Calculated properties

Calculations on ZnNiCoV (space group P4mm, No. 99) with r2SCAN meta-GGA yield a volume of 11.8 Å^3/atom.
Calculations on Co2Ni8Zn (space group C2/m) with r2SCAN meta-GGA yield a volume of 10.7 Å^3/atom.
With r²SCAN+U, we obtain for Co₂MgCaF₈ (space group Cmmm, No. 65) a volume of 12.4 Å^3/atom.
Calculations on LaAg2Sn (space group Fm-3m) with r2SCAN meta-GGA yield a volume of 23.4 Å^3/atom.
Calculations on PuK₃Cl₆ (space group R-3, No. 148) with r²SCAN+rVV10 yield a volume of 34.0 Å^3/atom.
With r²SCAN+rVV10, we obtain for Hf₄BTe₅ (space group C2/m, No. 12) a volume of 24.8 Å^3/atom.
With r2SCAN meta-GGA, we obtain for Au₂Ag₂Ca (space group I4/mmm, No. 139) a volume of 21.3 Å^3/atom.
Calculations on Ni₂Mg₃Sc₂ (space group Cmmm, No. 65) with r2SCAN meta-GGA yield a volume of 19.1 Å^3/atom.